First-principles data

In2B2N3P [P3m1] was studied in DFT (PBEsol), where its formation energy equals 0.0 eV per atom.

ordered Ga$_{0.5}$Al$_{0.5}$BN$_{2}$ [P1, triclinic] (P1-ordered, unlike-pair fraction 58%) was studied in MS2 (remark: doubtful: it includes the strain energy of another functional's geometry), where its formation energy equals -0.8 eV per atom.

NaZnBO$_{3}$ [C2/c, monoclinic] was studied in DFT (PBEsol), where its formation energy equals -1.9 eV per atom.

Within DFT (PBEsol), PbSrIr$_{2}$O$_{6}$ [P$\bar{6}$m2, hexagonal] is found to have a formation energy of -1.2 eV per atom.

Within PBE+U, MnPtF$_{4}$ [I4/mcm, tetragonal] is found to have a formation energy of -2.0 eV per atom.

ordered In$_{1.5}$Al$_{0.5}$O$_{3}$ [Cm, monoclinic] was studied in DFT (PBE), where its formation energy equals -1.8 eV per atom.

In$_{2}$GaP$_{2}$As [P3m1, trigonal] was studied in PET-MAD-S 1.6 (machine-learned potential), where its formation energy equals -0.4 eV per atom.

PbSnO$_{2}$ [Cmc2$_{1}$, orthorhombic] was studied in DFT (LDA) (remark: doubtful: it includes the strain energy of another functional's geometry), where its formation energy equals -1.4 eV per atom.

Within DFT (PBE), NbPtSe2Te2 [P2/m] (remark: doubtful: it includes the strain energy of another functional's geometry) is found to have a formation energy of -0.3 eV per atom.

Sr$_{2}$PbTiO$_{6}$ [I4/m, tetragonal] was studied in DFT (PBE), where its formation energy equals -2.4 eV per atom.

AgPbAlAs$_{2}$ [Pmmm, orthorhombic] was studied in PET-OMat-S (machine-learned potential), where its formation energy equals 0.2 eV per atom.

Within PET-MAD-S 1.6 (machine-learned potential), NbSbCl [R3m, rhombohedral] (remark: doubtful: it includes the strain energy of another functional's geometry) is found to have a formation energy of -0.7 eV per atom.

CuZnO2 [P4/nmm] was studied in DFT (PBE) (remark: doubtful: it includes the strain energy of another functional's geometry), where its formation energy equals -0.7 eV per atom.

GaTe [P63mc] was studied in PBE+D4 (remark: doubtful: it includes the strain energy of another functional's geometry), where its formation energy equals -0.3 eV per atom. As measured, GaTe (C2/m) has a formation enthalpy of -78.8 kJ/mol (298 K, calorimetry).

Within DFT (LDA), SnZnO$_{2}$ [P4mm, tetragonal] is found to have a formation energy of -1.4 eV per atom.

Within DFT (PBE), GeSnO4 [Cmmm] is found to have a formation energy of -1.6 eV per atom.